Computed values

r2SCAN+rVV10 predicts that Li2HgCl4 in I-42m has an average volume per atom of 23.7 Å³/atom. DFT (r2SCAN) predicts that NdCuOTe in P4/nmm (remark: 4f moments left out) has a magnetic moment of 0.00 Bohr magnetons per atom.